Simulation summary

wurtzite-derived Mg<sub>2</sub>N<sub>3</sub>P, copper at the magnesium position (Cu<sub>Mg</sub>)
functional: r²SCAN with HSE06 band edges
N<sub>unpaired</sub> (q = +1): 0.00
N<sub>unpaired</sub> (q = 0): 1
N<sub>unpaired</sub> (q = -1): 0.00

Al<sub>5</sub>C<sub>3</sub>N [P6<sub>3</sub>/mmc, hexagonal], (10-10) slab, terminated by Al<sub>3</sub>C<sub>2</sub> over Al<sub>4</sub>C<sub>2</sub>N<sub>2</sub>, from the bulk band edges
functional: r2SCAN
IP: 4.80 eV

2H-tungsten diselenide, selenium vacancy next to rhenium at the tungsten position (V<sub>Se</sub>–Re<sub>W</sub>)
functional: r2SCAN
(+1/0) level relative to the valence band maximum: 0.18 eV
(0/-1) level relative to the valence band maximum: 0.84 eV

Ba4TiSb4 [P42/nmc], Sm on Ba's site
functional: r²SCAN+rVV10 with HSE06 band edges
remark: 4f levels left out
(+1/0) level relative to the valence band maximum: 0.80 eV
(+1/0) level's depth below the conduction band minimum: 0.29 eV